| formula | space group | system | method | TC from Jij fitted to energies of spin configurations [K] |
|---|---|---|---|---|
| NiMnIn2O6 | P21/c | transition: Curie | r²SCAN+U fit to orders, Monte Carlo | 88 |